Simulation summary

Task: estimate the HSE result for Mg₂SeTe in P3m1.
Answer: calculated direct gap E_g,dir 2.626 eV

Task: estimate the r²SCAN result for TaIrZn in Imm2 (cell parameters taken from TaIrAu).
Answer: lowest zone-center optical phonon frequency (negative if imaginary) 79.41 1/cm